DFT results

Bi4Sb2SeTe8, freestanding sheet / DFT (PBEsol) / E_vac − E_CBM 4.5 eV